Calculated properties

La₂TiScO₆ in P4/mmm
functional: PBE
density of states at the Fermi level: 0.355 states/eV per atom

TaW in Cmmm, +3% uniaxial strain along [010]
functional: EAM (force field)
mean atomic volume: 17.0 Å3/atom